DFT results

Fe4Co3Ni (space group Cmmm), -0.5% biaxial strain in the (001) plane by GGA-PBEsol -> volume 11.0 Å³/atom
zinc indate (ZnIn2O4) (space group Pnma, orthorhombic), at 4.5 GPa by GGA-PBEsol -> volume 12.4 Å³/atom
HfI8Zr (space group P2, monoclinic) by PET-MAD-S 1.6+D3(BJ) (machine-learned potential) -> volume 40.1 Å³/atom
CGeSi2 (space group P3m1, trigonal) by LDA -> volume 14.7 Å³/atom